Computed values

r2SCAN meta-GGA run on In2GaAlSb4 (space group I-4, #82) finished: mass per unit volume = 5.277 g/cm³, mean NN distance = 2.708 Å, lattice constant a = 6.359 Å, c = 12.66 Å, average distance from Sb to its 4 nearest neighbors = 2.752 Å
TM run on TiO2(B) (space group C2/m), +1% uniaxial strain along [010], other dimensions held finished: strain-induced change in total energy = 0.988 meV/atom, σ_uniaxial (tensile > 0) = 3.285 GPa
PBEsol+DMFT run on LiIrNiGa (space group Imm2, #44) finished: largest long-lived d-shell local moment in the paramagnetic state = 0.085 μB, instantaneous d-shell moment (maximum over sites) = 0.992 μB, quasiparticle mass enhancement = 1.259
GGA-PBEsol run on Cs2Li4Br5Cl (space group I-42m, #121), under 1 GPa pressure finished: lowest zone-center optical phonon frequency (negative if imaginary) = 52.45 cm-1
DFT-LDA run on Zn5STe4 (space group I-4, #82) finished: hole effective mass mh* harmonically averaged over directions = 0.226 m₀, Hill shear modulus = 28.26 GPa, Young's modulus (Voigt–Reuss–Hill average) = 73.30 GPa, C11 = 91.86 GPa, C12 = 40.86 GPa
PET-MAD-S 1.6+D3(BJ) (machine-learned potential) run on BeZnS2 (space group Cm) finished: average volume per atom = 17 Å³ per atom
PBEsol+SOC run on orthorhombic CuGeO3, [010] axis strained by -1.5%, remaining dimensions unchanged (remark: not the ground state) finished: largest single-site spin moment (m_max) = 0.610 μB, largest absolute orbital contribution to an atom's magnetic moment = 0.056 μB
HSE12s run on CaNiZnSi2 (space group I-4m2) finished: C33 = 194.7 GPa, C44 = 65.16 GPa, Poisson's ratio from the Hill-averaged bulk and shear moduli = 0.246, isotropic aggregate VP = 6.226 km s⁻¹, polycrystalline shear wave velocity = 3.613 km s⁻¹, Debye characteristic temperature from elastic data = 470.6 K
GGA-PBEsol run on Nb3In (space group P63/mmc) finished: electronic DOS in a window of about ±0.2 eV centered on the Fermi energy = 1.330 states/eV per atom
GGA-PBEsol run on Zn5Se4Te (space group R3m, #160) finished: average volume per atom = 23 Å³ per atom
HSE06 hybrid DFT run on Mg2ZnS3 (space group Cc, #9) finished: theoretical minimum vertical band gap = 4.102 eV
BLYP run on BaZrIr (space group P4/nmm, #129) (remark: doubtful: it relaxed to a cell whose proportions differ from the given one's by over 8%) finished: average volume per atom = 31 Å³ per atom
GGA-PBEsol run on Cs2PbMnBr6 (space group P-3m1, #164) finished: Hill shear modulus = 4.67 GPa, Young's modulus (Voigt–Reuss–Hill average) = 12.08 GPa, C11 = 20.27 GPa, C12 = 6.68 GPa, C13 = 2.94 GPa, C33 = 22.18 GPa
HSE06 hybrid DFT run on MgZrIrGa (space group F-43m, #216) finished: theoretical minimum vertical band gap = 1.844 eV
HSE06 hybrid DFT run on BaCaZn2Ag2 (space group P-3m1) finished: average volume per atom = 26 Å³ per atom
SCAN+rVV10 run on VNbWC3 (space group I4mm, #107), +1.5% uniaxial strain parallel to [100] finished: electronic DOS in a window of about ±0.2 eV centered on the Fermi energy = 0.455 states/eV per atom